Computed values

Crystal; Space group; System; Functional; Remark; Result
bare W(110); -; "MoCl5 adsorbed on a full inhibitor layer of C6H6 (bound by C6H6 → C6H5* + ½ H2; 2.7 per nm²), less one molecule per cell,, 1.48 nm² cell"; transition-state theory on r2SCAN+rVV10; "not checked against measurements; with estimated vibrations"; "kB T² d ln k_des/dT for molecular desorption at 400 °C 5.87 eV; log10(ν_des / s⁻¹) for desorption of the intact molecule at 400 °C 18.7; log10[k_des,mol (s⁻¹)] at 250 °C -37.9; log10[k_des,mol (s⁻¹)] at 400 °C -25.3; log10[k_des,mol (s⁻¹)] at 550 °C -17.3"
Ga2O3 with an amorphous structure; -; "Ga atom (neighbours O at 1.89, 1.92 and 1.97 Å; H at 1.55 Å; nearest metal Ga at 3.12 Å; 1.55 Å from the defect) at interstitial H (charge -1; as H on metal; nearest metals Ga at 1.6 Å, Ga at 2.4 Å, Ga at 2.6 Å, Ga at 2.9 Å and Ga at 2.9 Å)"; r2SCAN; "not checked against measurements; a learned potential made the glass; the structure isn't a minimum in HSE06; usually not the lowest form at this charge; without the cell's charged background, about 0.2 eV higher per unit of positive charge; with the core hole its sign may differ"; "initial-state gallium 1s core-electron binding energy minus its mean value in the film without defects -0.16 eV; initial-state Ga 1s core-level shift (CLS) from the same atom's binding energy in the pristine structure -0.34 eV"
cyclo[CH(O)CHCHCHCHCH]* decomposition to C6H6* and adsorbed atomic oxygen on the (111) surface of molybdenum; -; -; harmonic transition-state theory on r2SCAN+rVV10//rev-vdW-DF2; the same calculation in rev-vdW-DF2 missed its lab check on barriers; "log10 of the forward rate constant in s⁻¹ at 200 °C 9.6; log10 of the forward rate constant in s⁻¹ at 300 °C 10.2; log10 of the forward rate constant in s⁻¹ at 400 °C 10.7; common logarithm of the rate constant of the back reaction in s⁻¹ per site, at 300 °C and unit coverages -1.2"
metallic rhodium; Fm-3m, #225; substrate-free layer, 1.76 nm thick, parallel to the (111) plane, 8 atomic layers, with 8 F atoms/nm² adsorbed in an ordered layer on the top face, 300 K, current along [10-1]; RPBE on rescaled r2SCAN geometries; not checked against measurements; "width-normalized ballistic conductance at ΔEF = -0.2 eV 36.9 G₀/nm; width-normalized ballistic conductance at ΔEF = -0.1 eV 36.0 G₀/nm; width-normalized ballistic conductance at ΔEF = +0.1 eV 33.1 G₀/nm; width-normalized ballistic conductance at ΔEF = +0.2 eV 32.9 G₀/nm"
third transition state for Ga–P bond cleavage in Ga(OH)2(H2O)-PH2 (GaP cluster model) by HF in water; -; "4 further explicit waters, etchant at 1 mol/L, a path on which the metal first binds the new group; at this point: Ga-P breaks"; ωB97M-V/SMD//B3LYP-D4; -; "Wiberg bond order between the central Ga and the leaving P 0.24; q_IAO(central Ga) 1.33 e; leaving-phosphorus IAO charge 0.14 e"
interstitial H in amorphous In-Ga-Zn oxide (In:Ga:Zn = 4:2:3); -; -; DD-PBE0; "a learned potential made the glass; leaves out levels buried in the valence band"; standard deviation among sites of the filled Kohn-Sham level of hydrogen, charge state -1 0.23 eV
unterminated Ru(0001) vs. β-Si3N4(0001) functionalized with OH at 6.0/nm² and NH at 6.0/nm²; -; "initial uptake of tricarbonyl(trimethylenemethane)ruthenium after the inhibitor 3-hexyne (100 Pa; a full layer wherever it stays), precursor at 10 Pa"; transition-state theory on rev-vdW-DF2//r2SCAN+rVV10 (no better than guessing on published processes); "this method missed its lab check on sticking probabilities; first steps on ideal surfaces, not a film's selectivity; the slab has a lower form; this approach missed its lab check on selectivity; uptake on Ru(0001) is rough; uptake on hydroxylated Si3N4 may be too low"; log10(rate on Ru(0001) / rate on hydroxylated Si3N4) at 150 °C -10.0
clean (100)-oriented TiN surface; -; "surface Ti atom (bonded to 5 N, and to F of the adsorbate; 0.1 Å above the adsorbate-free surface's top heavy atom) beside adsorbed atomic F, coverage 0.86 per nm²"; RPBE ΔSCF on r2SCAN+rVV10 geometries; "its lab check passed, but had no case like this; its calibration, in a metal, may not carry over"; Ti 2p3/2 BE (vs. EF, one-point calibration to experiment) 455.55 eV
amorphous InGaZnO4; -; "O atom (bonded to 3 In and 1 Zn; 3.33 Å from the defect) at an O vacancy (charge 0; the missing O was bonded to 3 In and 1 Ga; nearest metals In at 1.8 Å, In at 2.0 Å, In at 2.2 Å, Ga at 2.4 Å and Ga at 3.3 Å)"; r2SCAN; "such values missed their lab check; a learned potential made the glass"; "C_Q(¹⁷O) -2.59 MHz; asymmetry ηQ of the quadrupole coupling tensor 0.44"
two-atom system of uncharged Ga and Cs in free space; -; lowest electronic state found, classical scattering by the repulsive part of the potential, by centre-of-mass energy; scalar-relativistic ωB97M-V; not checked against measurements; "cross section for momentum transfer at an energy of 100 eV 4.96 Å²; cross section for momentum transfer at an energy of 300 eV 3.02 Å²; cross section for momentum transfer at an energy of 1000 eV 1.68 Å²; cross section for momentum transfer at an energy of 3000 eV 0.878 Å²"
elementary step CH3CH(CH3)NC(CH3)O* + O* → CH3C(CH3)NC(CH3)O* + OH* on Cu(111); -; -; rev-vdW-DF2; -; "transition-state C–H bond length for the bond being broken 1.48 Å; forming H-O bond distance at the TS 1.10 Å; imaginary frequency of the transition state (magnitude, rigid slab) 659 cm^-1; total net Bader charge of the adsorbed species in the TS geometry -1.15 e; ZPE correction to Ea,fwd -0.16 eV"
amorphous InGaZnO_x (In/Ga/Zn molar ratio 5/1/6); -; "O atom (bonded to 3 In and 1 Zn; 3.32 Å from the defect) at an O vacancy holding one H (charge +1; as H on metal; the missing O was bonded to 2 In and 2 Zn; nearest metals Zn at 2.0 Å, In at 2.3 Å, Zn at 2.4 Å, In at 2.5 Å and Zn at 2.9 Å)"; HSE06 on r2SCAN geometries; "such values missed their lab check; a learned potential made the glass"; C_Q(¹⁷O) -2.34 MHz
wurtzite Al0.67Sc0.33N containing 8.33 at.% lanthanum relative to total cations; -; stress-free, one quasi-random Al28Sc16La4N48 cell, uniform polarization reversal through the layered hexagonal structure; r2SCAN+rVV10; -; "transition-state cell volume normalized per cation site 23.67 Å³; c/a at the transition state 1.257; calculated energy band gap (at the transition state) 1.59 eV"
gaseous butylphosphonic acid (BuPO3H2); -; "O atom (bonded to H and P; one of 2 alike), isolated molecule"; RPBE ΔSCF on r2SCAN+rVV10 geometries; -; "O 1s core-electron binding energy (CEBE) relative to vacuum after calibration to a single measured line 539.29 eV; ΔBE(O 1s) vs. gas-phase H2O (reference O bonded to 2 H) -0.61 eV"
gallium(III) phosphide; -; substitutional lithium impurity at the gallium site (Li_Ga), in its lowest form at each charge; r2SCAN; not checked against measurements; "relaxation volume in charge state -1 with the Fermi level at the valence band maximum 0.5 Å³; Ω_rel for q = -1 with EF at the conduction-band minimum 3.5 Å³; change in formation energy per unit tensile biaxial strain in the (001) plane for charge state -1 with the Fermi level at the valence band maximum -3 meV/%; rate of change of the formation energy with uniaxial-stress tensile strain along [110], q = -1, Fermi energy at the valence band edge, lowest value over orientations -23 meV/%; max. dE_f/dε over orientations (uniaxial stress ∥ [110], tensile ε > 0, q = -1, EF = E_VBM) 20 meV/%"
5-fold site of α-AlF3(01-12); -; ligand transfer F* + SiCl2(CH3)2 → Cl* + SiFCl(CH3)2, which hands Cl to a top Al atom (originally bonded to 5 F), 1.92 nm² cell; HSE06-D3(BJ)//r2SCAN+rVV10; not checked against measurements; "reactant adsorption energy before reaction (negative means binding) -0.96 eV; reaction energy from the separated reactants to the adsorbed products, before desorption -1.04 eV"